Computed values

We ran r²SCAN on an O atom (bonded to 1 In, 1 Ga and 1 Zn; 3.17 Å from the defect) at an O vacancy holding one H (charge +1; as H on metal; the missing O was bonded to 2 In, 1 Ga and 1 Zn; nearest metals In at 2.1 Å, Zn at 2.2 Å, Ga at 2.2 Å, In at 2.8 Å and Ga at 3.3 Å) in melt-quenched amorphous InGaZnO4 (quench rate 3 K/ps) (remark: not checked against measurements; a learned potential made the glass; includes a lasting rearrangement of the glass; without the cell's charged background, about 0.2 eV higher per unit of positive charge; with the core hole its sign may differ) and found that its O 1s binding energy shift in the initial-state approximation, relative to the O mean in the pristine film is 0.17 eV and its O 1s binding energy shift in the initial-state approximation, relative to the same atom without the defect is -0.14 eV. When a complex of one oxygen vacancy and 2 additional hydrogen atoms near the boundary between an amorphous Al2O3 film and bixbyite-phase In2O3(001) (in bixbyite In2O3, 2.4 Å from interface 1) is calculated with TASK (remark: one site in one model; a metastable level in HSE06; the passivant doesn't stay bonded at the defect; its depth differs with its charge; the same calculation in HSE06 missed its lab check), the position of the +3/+2 defect level above the bixbyite In2O3 valence band maximum is 0.39 eV. We ran HSE06 ΔSCF on r2SCAN+rVV10 geometries on a C atom (in a molecule with no bond to the surface; bonded to 3 H and O; one of 3 alike) of intact adsorbed SiPh(OMe)3 on a-SiO2 with CH3 bonded to surface Si at 4.1 groups/nm² (at a coverage of 0.69/nm²) (remark: not checked against measurements; one small patch, and a learned potential made the glass) and found that its core-level C 1s binding-energy shift (relative to C bonded to 3 H and O in gaseous SiPh(OMe)3) is -0.62 eV. We ran PBEsol (partly with r2SCAN force constants) + T-matrix and Boltzmann transport on B on Ga's site in α-Ga2O3 (space group R-3c) (neutral, B relaxed off the site, 1e20 defects/cm³) (remark: the same calculation in r2SCAN missed its lab check; the change in the bonds probably reaches beyond the atoms calculated) and found that its lattice thermal conductivity perpendicular to the c axis at 300 K is 12.8 W m⁻¹ K⁻¹ and its lattice thermal conductivity along the c axis at 300 K is 13.1 W m⁻¹ K⁻¹. When a nearest-neighbor Zr_Hf–V_O pair in monoclinic HfO2 (space group P2_1/c) (3-fold Hf-coordinated O site, mean distance 2.08 Å, total magnetic moment 1 μB for q = +1 and 0 μB for q = 0, metastable configuration for q = 0) is calculated with HISS (remark: the host also self-traps holes; such values missed their lab check), the vertical PL energy, valence band hole captured by the defect at q = 0 is 3.65 eV and the vertical optical ionization energy, hole to the valence band, initial charge state +1 is 5.78 eV. We ran ωB97M-V/SMD//B3LYP-D4 with no outer waters and a literature proton hydration energy on the aqueous half-reaction [Ru(NH3)5(H2O)]³⁺ + e⁻ ⇌ [Ru(NH3)5(H2O)]²⁺ (remark: this method missed its lab check; the method's mean absolute error on like measurements is 0.49 V) and found that its E° vs SHE is 0.48 V. When Al on Si's site next to interstitial C in 4H-SiC (space group P63mc) (4H polytype, charge 0, spin 1/2, on the quasi-cubic site of Si, about Cs symmetry, nucleus: C with 4 Si at 1.86 to 1.90 Å, 3.02 Å from the atom with the most spin, mean of 2 alike) is calculated with HSE, the isotropic ¹³C hyperfine coupling constant is 9.82 MHz, the ¹³C anisotropic hyperfine parameter b (A∥ = a + 2b) is 1.90 MHz, the spin-up minus spin-down electron count in the atom's Voronoi cell is 0.017 electrons, the s-orbital spin population in the atom's PAW sphere is 0.002 electrons and the spin-up minus spin-down p occupation in the atom's PAW sphere is 0.009 electrons. We ran r²SCAN on shear displacement by [001] across the (110) plane in CuZn intermetallic (space group Pm-3m) (remark: not checked against measurements) and found that its γ_usf, relaxed parallel as well as perpendicular to the slip plane is 443 mJ/m² and its fraction of the full slip at which the generalized stacking fault energy peaks, also relaxed laterally is 0.74. We ran ωB97M-V/SMD//B3LYP-D4 with no outer waters on the aqueous conversion of [NiCl3(OH)(H2O)]²⁻ (distorted trigonal bipyramidal, triplet) to [NiCl3(OH)(H2O)2]²⁻ (octahedral, triplet) (reaction balanced with liquid water) (remark: not checked against measurements; a species may have a lower form) and found that its standard free energy change ΔG° at 25 °C is 18.9 kJ/mol. When P on Si's site in HfSiO4 (space group I41/amd) (net spin 1 μB at charge -4 and 0 μB at charge -5) is calculated with r²SCAN (remark: it has rearranged away from the named sites; one charge is never the lowest (negative U); an unsure charge correction; this method missed its lab check), the (−5/−4) level relative to the valence band maximum is 5.66 eV and the (−5/−4) level's depth below the conduction band minimum is 0.33 eV. We ran PBEsol (partly with r2SCAN force constants) + T-matrix and Boltzmann transport on a vacant P lattice site in zincblende GaP (q = +1, defect density 1×10²⁰ cm⁻³, RTA at 300 K, without phonon-carrier scattering) (remark: the same calculation in r2SCAN missed its lab check on dopants that give free carriers; the defect's scattering is probably a little low; a lower structure may have been missed; this charge state may not be the stable one; rough, as an atom is too loosely held to be harmonic) and found that its phonon frequency at 50% thermal conductivity accumulation is 2.1 THz and its MFP at the 50% point of the phonon thermal conductivity accumulation function is 49 nm. When an inhibitor layer of pentanenitrile (bound by BuCN + H* → C5H10N*) on amorphous Al2O3 with 7.2 OH per nm² (1.11 nm² cell, 0.9 molecules per nm²) is calculated with r2SCAN+rVV10 (remark: one patch of a glass that a learned potential made; sensitive to the site; the slab has a lower form; this layer may not form), the van der Waals surface coverage is 0.31, the diameter of the largest opening between the molecules is 7.3 angstrom and the average elevation of the molecules' outermost atoms above the surface is 2.7 angstrom. We ran r²SCAN on a Zn atom (neighbours O at 1.96, 2.04 and 2.04 Å; H at 1.75 Å; nearest metal In at 3.01 Å; 1.75 Å from the defect) at an O vacancy holding two H (charge 0; as two H on metals; the missing O was bonded to 2 In, 1 Ga and 1 Zn; nearest metals Ga at 2.0 Å, In at 2.4 Å, Zn at 2.4 Å, In at 2.5 Å and In at 3.2 Å) in amorphous indium gallium zinc oxide with an atomic ratio of In:Ga:Zn = 4:1:1 (remark: such values missed their lab check; a learned potential made the glass) and found that its ⁶⁷Zn NQCC (C_Q) is -16.4 MHz and its quadrupole asymmetry parameter η is 0.71. We ran HSE on a nearest-neighbor V_O–V_O pair in ordered Hf0.5Zr0.5O2 (space group Pc) (atomically ordered alloy, global-minimum geometry for each charge state q) (remark: not checked against measurements) and found that its lowest principal value of the force dipole tensor at defect charge q = 0 (positive when it dilates the crystal) is -8.9 eV, its median of the three elastic dipole tensor eigenvalues for the defect with charge 0 (positive when the crystal tends to expand) is -3.9 eV and its maximum eigenvalue of the elastic dipole tensor P_ij for q = 0 (positive = expansive) is -2.8 eV. We ran ωB97M-V//ωB97X-D3(BJ) on the gas-phase dissociative ionization e⁻ + SMe → CH3⁺ + S + 2 e⁻ (parent molecule: methanethiyl radical) (remark: not checked against measurements) and found that its thermodynamic threshold (T = 0 K) is 12.92 eV. We ran HISS on the point defect P_Ga in ZB GaAs (spin-polarized, total moment 1 μB at charge state +1 and 0 μB at charge state 0, not the lowest-energy structure but a metastable one at charge state 0) (remark: the same atoms are lower as another defect; such values missed their lab check) and found that its reorganisation energy λ for q = +1, starting at the q = 0 equilibrium geometry is 0.15 eV, its S_HR in charge state +1, from the geometry of charge state 0 is 8.1, its effective phonon frequency ħΩ for charge state +1 in the +1/0 configuration coordinate diagram is 17 meV, its reorganisation energy λ for q = 0, starting at the q = +1 equilibrium geometry is 0.15 eV, its S_HR in charge state 0, from the geometry of charge state +1 is 8.0 and its effective phonon frequency ħΩ for charge state 0 in the +1/0 configuration coordinate diagram is 18 meV. When Fe-substituted polar orthorhombic Hf0.5Zr0.5O2 with Fe on 6.25% of cation sites and 1.56% of the O sites vacant to compensate it (fully relaxed, single Hf15Zr15Fe2O63 SQS) is calculated with r2SCAN+rVV10, the average transverse effective charge Z*_T of Fe is 3.69 e, the average transverse effective charge Z*_T of Hf is 5.24 e, the average transverse effective charge Z*_T of Zr is 5.33 e and the average transverse effective charge Z*_T of O is -2.63 e. We ran optB88-vdW//rev-vdW-DF2 on Pt3Si (space group C2/m) and found that its enthalpy of formation at 298 K (harmonic approximation) is -0.465 eV per atom. When the reaction [C5H7O2]* + HfCp2Cl2 → Cl* + [C5H7O2]Hf(C5H5)2Cl (HfCp2Cl2 = dichlorobis(cyclopentadienyl)hafnium) at a full inhibitor layer of acetylacetone (enol) (bound by Hacac + NH2* → C5H7O2* + NH3; 3.4 per nm²), less one molecule per cell, on a-Si3N4 with an areal density of 4.3 per nm² for NH2 and 4.3 per nm² for NH (1.16 nm² surface unit cell) is calculated with ωB97M-V//r2SCAN+rVV10 (remark: not checked against measurements; its edge-sharing tetrahedra may be unusually reactive; one patch of a glass that a learned potential made; the slab has a lower form), the reaction energy between isolated reactants and isolated products is 1.17 eV. We ran RPBE on VIr3 intermetallic (space group Pm-3m) (remark: not checked against measurements) and found that its squared Drude plasma energy is 28.5 eV². We ran r²SCAN on Ru replacing Al at the (101)[010] STGB in θ-CuAl2 (substitutional at the most compressed Al site, one solute per 0.92 nm²) (remark: not checked against measurements; a lower structure of the clean boundary exists) and found that its solute segregation energy, referenced to a substitutional site in bulk CuAl2 (negative values favour segregation) is -0.53 eV. When the etch step (*Ge)2(*SiF)SiF + HF(g) → (*Ge)2SiF2 + *SiHF (HF breaking the Si-Si dimer bond; Ge in place of two of the site's Si neighbours) on Si(100)-(2×1):F with one F on each dimer atom (surface unit cell of 1.18 nm²) is calculated with transition-state theory on r2SCAN+rVV10 (remark: this method missed its lab check on barriers), the log10 r (r in s⁻¹ per free site) from the gas phase at 1 Torr, 25 °C is -15.9, the log10 r (r in s⁻¹ per free site) from the gas phase at 1 Torr, 250 °C is -7.7, the log10 r (r in s⁻¹ per free site) from the gas phase at 1 Torr, 600 °C is -3.2, the log10(k/s⁻¹) from the adsorbed state at 25 °C is -11.5, the log10(k/s⁻¹) from the adsorbed state at 250 °C is -1.2 and the log10(k/s⁻¹) from the adsorbed state at 600 °C is 4.3. We ran r²SCAN on Ti_W in a-W4N (site-averaged) (remark: a learned potential made the glass) and found that its Bader charge of Ti is 1.31 e, its V_B(Ti) is 9.7 Å3, its magnetic moment of Ti is 0.0 Bohr magnetons and its nearest-neighbour distance from Ti is 2.34 angstrom. When the reaction Hf(NO3)4 → HfN4O12* (with its ring open) at a full inhibitor layer of butanethiol (bound by BuSH → C4H9S* + ½ H2; 5.7 per nm²) on clean Ru(0001) (1.57 nm² surface unit cell) is calculated with r2SCAN+rVV10 (remark: not checked against measurements; a product has no bond to the surface, and might desorb; the inhibitors move aside, over an unknown barrier), the ΔE_r for forming the adsorbed products from the non-interacting reactants is -0.93 eV. When a Ga atom (bonded to 4 O; 3.65 Å from the defect) at interstitial H (charge -1; as a hydroxyl; nearest metals Ga at 2.4 Å, Zn at 2.6 Å, In at 2.7 Å, In at 2.7 Å and Zn at 3.0 Å) in amorphous indium gallium zinc oxide with an atomic ratio of In:Ga:Zn = 1:3:6 is calculated with r²SCAN (remark: such values missed their lab check; a learned potential made the glass; metals trap two of the electrons, and in HSE06 such forms are almost never as stable as charge +1), the C_Q(⁷¹Ga) is 23.1 MHz and the quadrupole asymmetry parameter η is 0.46. We ran GGA-PBEsol on Ca-substituted polar orthorhombic HfO2 with Ca on 3.12% of cation sites and 1.56% of the O sites vacant to compensate it (fully relaxed, single Hf31CaO63 SQS) (remark: not checked against measurements) and found that its ⟨ε_∞⟩ is 5.07. We ran detailed balance with unit sticking on RPBE//rev-vdW-DF2 on CH3NCH2_ads on molybdenum (321) (remark: the same calculation in rev-vdW-DF2 missed its lab check on binding energies) and found that its desorption rate constant at 200 °C, log10(k/s⁻¹) is -0.3, its desorption rate constant at 300 °C, log10(k/s⁻¹) is 2.8 and its desorption rate constant at 400 °C, log10(k/s⁻¹) is 4.9. When the gas-phase dissociative electron attachment e⁻ + GaMe3(AsH3) → GaMe2(AsH3)⁻ + CH3 is calculated with r2SCAN-D4//ωB97X-D3(BJ) (remark: not checked against measurements), the thermodynamic threshold (T = 0 K) is 2.05 eV. When H_i in a-Ga-Zn-O (Ga:Zn = 1:1) (sample #5 (162 atoms), Fermi level at the CBM, relative to ½H2) is calculated with DD-PBE0 (remark: a learned potential made the glass; not checked against measurements), the defect formation energy at the lowest-energy site, q = +1 is 0.19 eV, the minimum formation energy across sites in the -1 charge state, excluding non-hydride configurations at -1 is -0.37 eV and the most-stable-site formation energy (charge -1, OH plus two adjacent trapped electrons) is -0.68 eV. When the SiF3-OGe(OH)3 + HF + H3O⁺ reaction (aqueous, Si-O cleavage, SiGe oxide cluster model) (3 more waters included explicitly, 1 mol dm⁻³ etchant with its components already associated, proceeds associatively) is calculated with LC-ωPBE-D3(BJ)/SMD//B3LYP-D4 (remark: this method missed its lab check), the G_rel of the 4th TS (Si–O bond-breaking step, 25 °C, separated reactants as reference) is 33.9 kJ/mol and the ΔG of the product complex vs. separated reactants (25 °C) is 23.1 kJ/mol. We ran HSE06 on r2SCAN geometries on an In atom (bonded to 5 O; to 6 O without the defect; 2.69 Å from the defect) at an O vacancy (charge 0; the missing O was bonded to 3 In; nearest metals In at 1.8 Å, In at 1.9 Å, In at 2.7 Å, Zn at 3.0 Å and Zn at 3.3 Å) in amorphous indium zinc oxide with an atomic In:Zn ratio of 1:1 (remark: such values missed their lab check, which had only other elements; a learned potential made the glass) and found that its C_Q (e²qQ/h) of ¹¹⁵In is 179 MHz. When the reaction O-H* + MoOF4 → O-MoOF3* + HF on hydroxylated monoclinic ZrO2(-111), with 4.5 bridging OH per nm² (1.33 nm² cell, gas at 10 Pa) is calculated with transition-state theory on r2SCAN+rVV10 (remark: this method missed its lab check on sticking probabilities; a lower path may exist; includes a rearrangement of the surface; other bonds change too), the log₁₀ of the net reaction rate per surface site (s⁻¹) at 150 °C, side reactions ignored is 3.7, the log₁₀ of the net reaction rate per surface site (s⁻¹) at 250 °C, side reactions ignored is 4.2, the log₁₀ of the net reaction rate per surface site (s⁻¹) at 350 °C, side reactions ignored is 4.2 and the log₁₀ of the net reaction rate per surface site (s⁻¹) at 450 °C, side reactions ignored is 4.2.